First-principles data

Sn4TeS3Se4 (P3m1), sheet, 1 layer by r2SCAN+D3(BJ) → cleaving energy 0.3 J/m^2
BiSbSe₂Te, sheet by WC → ionization potential 5.7 eV
SnGe₅ (001) surface (#12), d_slab = 10.7 Å, hydrogen termination by PBE → electron affinity χ 4.1 eV
Tl3NbS2Se2 (Fmm2) by PBE → calculated largest Eg near the Fermi energy 1.831 eV, calculated electronic gap between occupied and empty levels 1.831 eV
HfMoCN (#156), neutral vacant hafnium site (Va_Hf), 36-atom host supercell by PBEsol → density of states N(E) averaged over approximately EF ± 0.4 eV 0.327 states/eV per atom
K₂Au₃ (100) surface (#71), 9.7 Å slab by r²SCAN (remark: doubtful) → density of states N(E) averaged over approximately EF ± 0.2 eV 0.164 states/eV per atom
elpasolite Cs₂KScCl₆ (110) surface, 7.8 Å slab by PBE → average nearest-neighbour interatomic distance 2.758 Å, distance between the top and bottom atomic planes of the slab 6.726 Å, shortest interatomic distance 2.424 Å
TiPtSi₂ (#31) by PBEsol → a-axis lattice constant 4.026 Å, cell length b 5.575 Å, c 5.071 Å, mass per unit volume 8.726 g/cm³, average nearest-neighbour interatomic distance 2.544 Å, shortest interatomic distance 2.524 Å
Ca₃ZnCu₂O₆ (#10) by rev-vdW-DF2 → density of states N(E) averaged over approximately EF ± 0.4 eV 0.147 states/eV per atom
L12 Ni₃In, neutral interstitial nitrogen (Nᵢ), 32-atom host supercell by PBE (remark: doubtful) → density of states N(E) averaged over approximately EF ± 0.4 eV 0.857 states/eV per atom, spin polarisation near the Fermi level -3.50 %, total spin moment ms of the cell 0.512 μB
ordered Mg₀.₂₅Zn₀.₇₅S (11-20) surface (#156), 9.6 Å slab by PBEsol → electron affinity χ 3.4 eV
InGaAl₂P₄ (#6), neutral phosphorus antisite on the gallium site (P_Ga), 32-atom supercell, referenced to the pure elements by LAK (remark: doubtful: it includes the strain energy of another functional's geometry) → ΔEf 3.3 eV
RhCuAl₄ (#97), neutral vacant rhodium site (Va_Rh), 24-atom host supercell by TPSS → density of states N(E) averaged over approximately EF ± 0.4 eV 0.414 states/eV per atom
ordered GaTe₀.₇₅S₀.₂₅ (#156), bismuth at the sulfur position (Bi_S), sublattice concentration 1/4 by PBE+D3(BJ) → a-axis lattice constant 4.013 Å, c 16.39 Å, mean dopant–neighbour distance over the 3 closest atoms 2.714 Å, relative change in volume per atom 2.068 %
SnGeSe2 (Pmn21) by rVV10 → a-axis lattice constant 4.091 Å, cell length b 11.54 Å, c 4.564 Å, mass per unit volume 5.383 g/cm³, average nearest-neighbour interatomic distance 2.715 Å, average distance from Sn to its 3 nearest neighbors 2.823 Å
ordered SnTe₀.₅Se₀.₅, sheet by LDA → electron affinity χ 3.7 eV